According to PBE+D3(BJ), Ta substituting for W (site 1 of 2) in W2MoReS8 [Pmm2] (1 in 4) has a ΔE<sub>sub</sub> of -2.17 eV.
According to GGA-PBEsol, Ni substituting for Ti in cubic SrTiO3 [Pm-3m] (1 in 8) has a ΔE<sub>sub</sub> of 8.17 eV.
According to r2SCAN+D3(BJ), the point defect Cr<sub>W</sub> in WMoS<sub>4</sub> [P-6m2, no. 187] (1 in 4) (remark: doubtful) has a ΔE<sub>sub</sub> of 0.96 eV.
At the LDA level, Ti at the Cr position in LaCrO3 [No. 167] (1/8 substitution) (remark: doubtful: it includes the strain energy of another functional's geometry) shows a ΔE<sub>sub</sub> of -2.18 eV.
At the PET-MAD-S 1.6 (machine-learned potential) level, P substituting for C in rock-salt HfC [Fm-3m] (1 in 16) shows a ΔE<sub>sub</sub> of 0.22 eV.
According to r²SCAN, the point defect N<sub>S</sub> (site 2 of 3) in Cd<sub>2</sub>Zn<sub>2</sub>S<sub>3</sub>Se [P3m1, no. 156] (1 in 12) has a ΔE<sub>sub</sub> of 3.74 eV.
According to SevenNet-l3i5 (machine-learned potential), the point defect Hg<sub>Al</sub> in L21 NbRu<sub>2</sub>Al (1 in 8) has a ΔE<sub>sub</sub> of 2.98 eV.
According to GGA-PBE, the point defect Sb<sub>Si</sub> (site 2 of 2) in 4H-silicon carbide [P6<sub>3</sub>mc, no. 186] (1 in 16) (remark: doubtful: it includes the strain energy of another functional's geometry) has a ΔE<sub>sub</sub> of 4.90 eV.
According to r²SCAN, Ti substituting for Ta in Li2TaSbO6 [R3] (1 in 4) has a ΔE<sub>sub</sub> of 2.64 eV.
At the PET-OMat-S (machine-learned potential) level, the point defect Se<sub>S</sub> in Hf<sub>2</sub>S (dihafnium sulfide) [P6<sub>3</sub>/mmc, no. 194] (1 in 8) shows a ΔE<sub>sub</sub> of 0.84 eV.
According to SevenNet-l3i5 (machine-learned potential), the point defect Sb<sub>Si</sub> (10-fold site) in CoNiSi<sub>4</sub> [Pmmn, no. 59] (1 in 16) has a ΔE<sub>sub</sub> of 1.61 eV.
At the PBE+D3(BJ) level, the point defect As<sub>Te</sub> in WHfS<sub>2</sub>Te<sub>2</sub> [P-6m2, no. 187] (1 in 8) shows a ΔE<sub>sub</sub> of 0.72 eV.
According to optB86b-vdW, the point defect N<sub>O</sub> (next to 3 O, 2 Ta and 2 Y) in YTaO<sub>4</sub> (yttrium tantalate) [P2<sub>1</sub>, no. 4] (1 in 16) (remark: doubtful: it includes the strain energy of another functional's geometry) has a ΔE<sub>sub</sub> of 5.16 eV.
At the vdW-DF-cx level, the point defect Ga<sub>Sn</sub> (site 1 of 2) in Ag<sub>11</sub>CuSn<sub>4</sub> [Fmm2, no. 42] (1 in 8) (remark: doubtful: it includes the strain energy of another functional's geometry) shows a ΔE<sub>sub</sub> of 0.02 eV.
At the LDA level, the point defect Cu<sub>Ru</sub> (next to 6 Pt and 6 Ru) in Ru<sub>2</sub>Pt [R32, no. 155] (1 in 16) (remark: doubtful: it includes the strain energy of another functional's geometry) shows a ΔE<sub>sub</sub> of 0.52 eV.
According to GGA-PBE, the point defect Hf<sub>Nb</sub> in NbW<sub>2</sub>CN<sub>2</sub> [P3m1, no. 156] (1 in 4) has a ΔE<sub>sub</sub> of -0.55 eV.
According to LDA, the point defect Ge<sub>In</sub> (next to 2 As and 2 P) in In<sub>2</sub>Ga<sub>4</sub>PAs<sub>5</sub> [Pm, no. 6] (1 in 4) (remark: doubtful: it includes the strain energy of another functional's geometry) has a ΔE<sub>sub</sub> of 0.97 eV.
At the r²SCAN level, the point defect P<sub>Se</sub> (8-fold site) in Cu<sub>3</sub>Se<sub>2</sub> [Cmm2, no. 35] (1 in 12) (remark: doubtful: it includes the strain energy of another functional's geometry) shows a ΔE<sub>sub</sub> of 0.34 eV.
According to r2SCAN+rVV10, the point defect Pb<sub>Bi</sub> in demicheleite-(Br) (bismuth sulfide bromide) (1 in 8) (remark: doubtful: it includes the strain energy of another functional's geometry) has a ΔE<sub>sub</sub> of 0.84 eV.
According to GGA-PBEsol, Ca substituting for Ba in BaPtSi3 [I4mm] (1 in 5) has a ΔE<sub>sub</sub> of 0.03 eV.
At the GGA-PBEsol level, the point defect La<sub>Zr</sub> in ZrSiC<sub>2</sub> [P6<sub>3</sub>mc, no. 186] (1 in 8) shows a ΔE<sub>sub</sub> of 2.72 eV.
According to GGA-PBEsol, the point defect Sc<sub>Zr</sub> in ZrAg [R-3m, no. 166] (1 in 16) has a ΔE<sub>sub</sub> of -0.04 eV.
According to WC, the point defect La<sub>Sr</sub> in tetragonal strontium dicarbide [I4/mmm, no. 139] (1 in 8) (remark: doubtful: it includes the strain energy of another functional's geometry) has a ΔE<sub>sub</sub> of -0.28 eV.
At the PBE+D3 level, the point defect C<sub>N</sub> (site 4 of 4) in GeSi<sub>2</sub>N<sub>4</sub> [R3m, no. 160] (1 in 16) (remark: doubtful: it includes the strain energy of another functional's geometry) shows a ΔE<sub>sub</sub> of 3.67 eV.
According to PET-OMat-S (machine-learned potential), the point defect P<sub>Se</sub> in Zn<sub>4</sub>S<sub>3</sub>Se [Amm2, no. 38] (1 in 4) has a ΔE<sub>sub</sub> of 1.63 eV.
At the PET-OMAD-S (machine-learned potential) level, the point defect P<sub>Se</sub> in TaWS<sub>3</sub>Se [P3m1, no. 156] (1 in 4) (remark: doubtful: it includes the strain energy of another functional's geometry) shows a ΔE<sub>sub</sub> of 0.92 eV.
At the GGA-PBEsol level, the point defect In<sub>Ge</sub> in NaLiGeTeO<sub>6</sub> [R3, no. 146] (1 in 4) shows a ΔE<sub>sub</sub> of 2.86 eV.
According to LDA, the point defect Cl<sub>O</sub> (site 1 of 4) in MgZn<sub>3</sub>O<sub>4</sub> [P3m1, no. 156] (1 in 16) (remark: doubtful: it includes the strain energy of another functional's geometry) has a ΔE<sub>sub</sub> of 2.53 eV.
According to LAK, Se substituting for N in Zr2N [P42/mnm] (1 in 8) (remark: doubtful: it includes the strain energy of another functional's geometry) has a ΔE<sub>sub</sub> of 2.98 eV.
According to GGA-PBE, the point defect P<sub>Ge</sub> (site 1 of 2) in Ge<sub>3</sub>Si<sub>7</sub> [C2, no. 5] (1 in 9) has a ΔE<sub>sub</sub> of 0.32 eV.
According to GGA-PBE, the point defect Cu<sub>Ni</sub> in Co<sub>3</sub>NiSi<sub>8</sub> [I4/mmm, no. 139] (1 in 4) has a ΔE<sub>sub</sub> of 1.40 eV.
At the r²SCAN level, the point defect Cu<sub>Ni</sub> in CrB-type nickel monoboride (1 in 12) shows a ΔE<sub>sub</sub> of 1.32 eV.